DFT results

HSE06 on r2SCAN geometries predicts that a Ga atom (bonded to 4 O; 2.87 Å from the defect) at interstitial H (charge -1; as H on metal; nearest metals Ga at 1.8 Å, In at 2.0 Å, Zn at 2.3 Å, Ga at 2.9 Å and In at 3.2 Å) in InGaZnO4 with an amorphous structure (remark: such values missed their lab check; a learned potential made the glass; usually not the lowest form at this charge; includes a lasting rearrangement of the glass) has a ⁷¹Ga quadrupole coupling C_Q (eQV_zz/h) of 17.6 MHz.